Computed values

r2SCAN predicts that the P–Sb complex (P_Ge–Sb_Ge) in germanium (defect charge 0, lattice constants taken from experiment) (remark: such values missed their lab check; one k-point can split like atoms by about 0.3 eV) has an initial-state chemical shift of the Ge 2p binding energy with respect to the defect-free host, averaged over 3 atoms located 2.6 Å from the center of the defect of 0.12 eV, an initial-state chemical shift of the Ge 2p binding energy with respect to the defect-free host, averaged over 3 atoms located 3.8 Å from the center of the defect of 0.01 eV, an initial-state chemical shift of the Ge 2p binding energy with respect to the defect-free host, averaged over 2 atoms located 4.0 Å from the center of the defect of 0.09 eV, an initial-state chemical shift of the Ge 2p binding energy with respect to the defect-free host, averaged over 3 atoms located 4.3 Å from the center of the defect of -0.14 eV, an initial-state chemical shift of the Ge 2p binding energy with respect to the defect-free host, averaged over 3 atoms located 5.0 Å from the center of the defect of -0.04 eV and an initial-state chemical shift of the Ge 2p binding energy with respect to the defect-free host, averaged over 3 atoms located 6.4 Å from the center of the defect of -0.14 eV.

r2SCAN predicts that Ru on Si's site in zinc-blende SiGe [F-43m] (an ordered alloy, charge 0) (remark: such values missed their lab check; metastable, as the same atoms form a lower defect; one k-point can split like atoms by about 0.3 eV) has an initial-state chemical shift of the Ge 2p binding energy with respect to the defect-free host, averaged over 4 atoms located 2.4 Å from the center of the defect of -0.26 eV.